Simulation summary

monoclinic (P21/c) ZrO2 with Al on 6.25% of the cation sites, compensating vacancies on 1.56% of the O sites and uncompensated vacancies on 1.56% of the O sites, stress-free, one quasi-random Zr30Al2O62 cell by r2SCAN+rVV10 (remark: not checked against measurements) => calculated band gap (counting any defect levels) 1.17 eV